DFT results

[HLE17] Ca₂BiNbO₆ (R3̄, no. 148): hole effective mass (harmonic mean over directions) = 0.609 m_e